Calculated properties

clean (-111) surface of monoclinic ZrO2, ordered monolayer of the sulfonic acid C10H5F17O3S (R-SO3H → RSO3* + H*, R = 1H,1H,2H,2H-perfluorodecyl, H* on a surface anion), areal density 3.38 nm⁻², 3-molecule supercell by BEEF-vdW on rev-vdW-DF2 geometries (remark: not checked against measurements) → ΔE_rxn per molecule (vs uncoated surface + gas, negative if favourable) -3.05 eV
hydroxylated α-cristobalite SiO2(101) (single silanols, 4.9 OH/nm²), band of the Si-O stretch of O bonded to Al and Si (mixed with the Al-O stretch of O bonded to Al and Si; one mode per cell) at the reacting site after the step O-SiMe3* + Al2Me6 → O-Al2Me5* + SiMe4 (earlier: SiMe3(NMe2) binds at O-H and loses NMe2 as HNMe2), supercell cross-section 1.6 nm² by rev-vdW-DF2 (remark: such values missed their lab check in r2SCAN+rVV10; the product may have lower forms) → harmonic vibrational frequency 1064 cm⁻¹
amorphous In-Ga-Zn oxide (In:Ga:Zn = 1:1:2), In atom (with a share of the trapped electrons; neighbours O at 2.12, 2.16, 2.30 and 2.32 Å; nearest metal Ga at 2.66 Å; 1.63 Å from the defect) at an O vacancy holding one H (charge -1; as H on metal; the missing O was bonded to 1 In, 1 Ga and 2 Zn; nearest metals In at 1.6 Å, Ga at 1.6 Å, Zn at 2.5 Å, Ga at 2.9 Å and Zn at 2.9 Å) by r²SCAN (remark: not checked against measurements; a learned potential made the glass; metals trap two of the electrons, and in HSE06 such forms are almost never as stable as charge +1; without the cell's charged background, about 0.2 eV higher per unit of positive charge; with the core hole its sign may differ) → initial-state In 1s binding energy relative to the average for indium in the defect-free film 0.01 eV, initial-state In 1s core-level binding energy shift relative to the same atom in the defect-free structure 0.05 eV
m-hafnia, Ca-N pair (CaHf–NO), charge -2, spin 1/2, on the O site with 4 Hf at a mean 2.20 Å, about C1 symmetry, nucleus: Hf with 6 O at 2.04 to 2.30 Å and 1 N at 2.14 Å, 2.14 Å from the atom with the most spin by PBEsol on HSE06 geometries (remark: the isotropic part lacks core polarization) → Hf-177 isotropic HFCC -16.7 MHz, axial part (A∥ − A_iso)/2 of the ¹⁷⁷Hf hyperfine tensor 0.84 MHz
Ru grain boundary diffusion along the Σ9 (221)[1-10] symmetric tilt boundary in fcc Rh by r²SCAN (remark: this method missed its lab check) → substitutional Ru energy relative to the most stable Ru site there 0.00 eV, energy of the Ru–vacancy complex on Rh sites above the most stable Ru configuration there 1.44 eV, energy of interstitial or interstitialcy Ru above the most favourable Ru configuration there 1.95 eV
gaseous TeMe(OtBu), name: (tert-butoxo)(methyl)tellurium by binary-encounter-Bethe (BEB) theory on G0W0 levels//ωB97X-D3(BJ) (remark: this method missed its lab check) → maximum total ionisation cross section by electron impact 22.3 Å²
amorphous ternary oxide containing gallium and zinc in a mole ratio of 5 to 1, O atom (bonded to 3 Ga and 1 Zn; 2.77 Å from the defect) at an O vacancy (charge 0; the missing O was bonded to 3 Ga; nearest metals Ga at 1.4 Å, Ga at 1.6 Å, Ga at 2.0 Å, Ga at 2.8 Å and Zn at 3.1 Å) by r²SCAN (remark: not checked against measurements; a learned potential made the glass; with the core hole its sign may differ) → initial-state O 1s binding energy relative to the average for oxygen in the defect-free film 0.59 eV, initial-state O 1s core-level binding energy shift relative to the same atom in the defect-free structure 0.07 eV
IGZO, recoil event initiated on the oxygen sublattice, layered Ga/Zn-ordered phase, axes b < a < c, first shell 2 Ga and 2 Zn, N = 182, 0 K, initial velocity along [0.39 -1 -0.17], 62° from the nearest neighbour bond, O atom 4.2 Å along the track at 0.5 Å impact parameter, one trajectory, recoil energy 14.3 eV by r²SCAN (remark: not checked against measurements) → stored defect energy after relaxation 6.19 eV